Simulation summary

1. wurtzite (B4) ZnO with a bare (10-10) surface, surface Zn atom (bonded to H and 2 O; 0.3 Å above the adsorbate-free surface's top heavy atom) beside reacted Si2H6 (split into H4Si2 (on O and Zn) and 2 × H (on Zn)), coverage 0.75 per nm²: HSE06 ΔSCF on r2SCAN+rVV10 geometries (remark: its lab check passed, but had no case like this; other products may be lower) ΔBE(Zn 2p3/2) vs. the substrate peak 0.38 eV